Simulation summary

monoclinic HfO2 (P21/c), Nb on Hf's site next to interstitial F, charge -1, spin 1/2, about C1 symmetry, nucleus: Hf with 7 O at 2.05 to 2.26 Å, 3.42 Å from the atom with the most spin by hybrid DFT (HSE06) (remark: hardly checked against measurements for such a metal; the isotropic part lacks core polarization) -> isotropic hyperfine coupling constant of ¹⁷⁷Hf 8.71 MHz, ¹⁷⁷Hf dipolar HFC A_dip (A∥ = A_iso + 2A_dip) 0.62 MHz